Simulation summary

detailed balance with unit sticking on optB88-vdW//rev-vdW-DF2 run on NH3 adsorbed on Al/Ru-terminated RuAl(110) (remark: the same calculation in rev-vdW-DF2 missed its lab check on binding energies) finished: base-10 logarithm of the desorption rate constant in s⁻¹ at 200 °C = 5.0, base-10 logarithm of the desorption rate constant in s⁻¹ at 300 °C = 6.7, base-10 logarithm of the desorption rate constant in s⁻¹ at 400 °C = 7.9
detailed balance with unit sticking on r2SCAN+rVV10//rev-vdW-DF2 run on Si₂H₆ on a NiSi(010) surface terminated by both Ni and Si atoms (indexed with b < a < c) (remark: the same calculation in rev-vdW-DF2 missed its lab check on binding energies; an adsorbate has partly split) finished: base-10 logarithm of the desorption rate constant in s⁻¹ at 200 °C = -0.8, base-10 logarithm of the desorption rate constant in s⁻¹ at 300 °C = 2.4, base-10 logarithm of the desorption rate constant in s⁻¹ at 400 °C = 4.6
detailed balance with unit sticking on rev-vdW-DF2 run on Al(CH3CH(CH2)CH3)2(iPr-amd) adsorbed on Al/Cu-terminated θ-CuAl2(101), iPr-amd: N,N'-diisopropylacetamidinate (remark: this method missed its lab check on binding energies) finished: base-10 logarithm of the desorption rate constant in s⁻¹ at 200 °C = 8.9, base-10 logarithm of the desorption rate constant in s⁻¹ at 300 °C = 10.9, base-10 logarithm of the desorption rate constant in s⁻¹ at 400 °C = 12.3
detailed balance with unit sticking on r2SCAN+rVV10//rev-vdW-DF2 run on adsorbed cyclo[C(CH₂)CHCHCHCH] on Si-terminated ZrSi₂(021) (lattice setting c < a < b) (remark: the same calculation in rev-vdW-DF2 missed its lab check on binding energies) finished: base-10 logarithm of the desorption rate constant in s⁻¹ at 200 °C = -9.4, base-10 logarithm of the desorption rate constant in s⁻¹ at 300 °C = -4.6, base-10 logarithm of the desorption rate constant in s⁻¹ at 400 °C = -1.3
detailed balance with unit sticking on optB88-vdW//rev-vdW-DF2 run on Al(N(CH₃)₂)2Cl/NiAl(100) (Al-terminated) (remark: the same calculation in rev-vdW-DF2 missed its lab check on binding energies) finished: base-10 logarithm of the desorption rate constant in s⁻¹ at 200 °C = -18.3, base-10 logarithm of the desorption rate constant in s⁻¹ at 300 °C = -11.7, base-10 logarithm of the desorption rate constant in s⁻¹ at 400 °C = -7.0
detailed balance with unit sticking on rev-vdW-DF2 run on HF adsorbed on Ir(100) (remark: this method missed its lab check on binding energies) finished: base-10 logarithm of the desorption rate constant in s⁻¹ at 200 °C = 11.1, base-10 logarithm of the desorption rate constant in s⁻¹ at 300 °C = 11.3, base-10 logarithm of the desorption rate constant in s⁻¹ at 400 °C = 11.4
detailed balance with unit sticking on r2SCAN+rVV10//rev-vdW-DF2 run on CH3NH2 adsorbed on Al/Cu-terminated η2-CuAl(001) (axes b < c < a) (remark: the same calculation in rev-vdW-DF2 missed its lab check on binding energies) finished: base-10 logarithm of the desorption rate constant in s⁻¹ at 200 °C = 1.8, base-10 logarithm of the desorption rate constant in s⁻¹ at 300 °C = 4.3, base-10 logarithm of the desorption rate constant in s⁻¹ at 400 °C = 6.1
detailed balance with unit sticking on optB88-vdW//rev-vdW-DF2 run on CF3C(O)CCOH adsorbed on Rh(100) (remark: the same calculation in rev-vdW-DF2 missed its lab check on binding energies) finished: base-10 logarithm of the desorption rate constant in s⁻¹ at 200 °C = -26.8, base-10 logarithm of the desorption rate constant in s⁻¹ at 300 °C = -18.6, base-10 logarithm of the desorption rate constant in s⁻¹ at 400 °C = -12.9
detailed balance with unit sticking on r2SCAN+rVV10//rev-vdW-DF2 run on CH₃NC(CH₃)NCH₂/Cu(111) adsorption system (remark: the same calculation in rev-vdW-DF2 missed its lab check on binding energies) finished: base-10 logarithm of the desorption rate constant in s⁻¹ at 200 °C = -2.5, base-10 logarithm of the desorption rate constant in s⁻¹ at 300 °C = 1.1, base-10 logarithm of the desorption rate constant in s⁻¹ at 400 °C = 3.6
detailed balance with unit sticking on rev-vdW-DF2 run on SiCl₃CH₃/Co(0001) adsorption system (remark: this method missed its lab check on binding energies) finished: base-10 logarithm of the desorption rate constant in s⁻¹ at 200 °C = 11.5, base-10 logarithm of the desorption rate constant in s⁻¹ at 300 °C = 12.2, base-10 logarithm of the desorption rate constant in s⁻¹ at 400 °C = 12.6
detailed balance with unit sticking on r2SCAN+rVV10//rev-vdW-DF2 run on Al(C2H5)2Cp adsorbed on Al-terminated Ni2Al3(10-11) (remark: the same calculation in rev-vdW-DF2 missed its lab check on binding energies; an adsorbate's ring lies on the surface, and has nearly left its metal; some starts fell apart, so it may be short-lived) finished: base-10 logarithm of the desorption rate constant in s⁻¹ at 200 °C = -4.0, base-10 logarithm of the desorption rate constant in s⁻¹ at 300 °C = 0.0, base-10 logarithm of the desorption rate constant in s⁻¹ at 400 °C = 2.7
detailed balance with unit sticking on optB88-vdW//rev-vdW-DF2 run on Ru(CH2CHCHCH2)(PhEt) adsorbed on Ru(0001), PhEt: ethylbenzene (remark: the same calculation in rev-vdW-DF2 missed its lab check on binding energies; a bond is so stretched that an adsorbate may be little more than its pieces) finished: base-10 logarithm of the desorption rate constant in s⁻¹ at 200 °C = -19.0, base-10 logarithm of the desorption rate constant in s⁻¹ at 300 °C = -12.6, base-10 logarithm of the desorption rate constant in s⁻¹ at 400 °C = -8.1
detailed balance with unit sticking on rev-vdW-DF2 run on AlBr adsorbed on Al-terminated D023-ZrAl3(110) (remark: this method missed its lab check on binding energies; some starts fell apart, so it may be short-lived) finished: base-10 logarithm of the desorption rate constant in s⁻¹ at 200 °C = -3.8, base-10 logarithm of the desorption rate constant in s⁻¹ at 300 °C = -0.4, base-10 logarithm of the desorption rate constant in s⁻¹ at 400 °C = 1.9
detailed balance with unit sticking on r2SCAN+rVV10//rev-vdW-DF2 run on Al(N(CH3)2)2(Me-amd) adsorbed on Al/Ir-terminated IrAl(110), Me-amd: N,N'-dimethylacetamidinate (remark: the same calculation in rev-vdW-DF2 missed its lab check on binding energies) finished: base-10 logarithm of the desorption rate constant in s⁻¹ at 400 °C = 0.6